crystal & case & functional & remark & shortest N(adsorbate)-Ta(surface) bond length [Å] \\
\hline
trimethyl(pyrrolidino)silane adsorbed on bare θ-TaN(0001), ending in Ta & coverage 1.12 per nm², intact & rev-vdW-DF2 & the surface is metastable, as it has a lower form; at best metastable, as a reacted form is lower in r2SCAN+rVV10 & 2.49 \\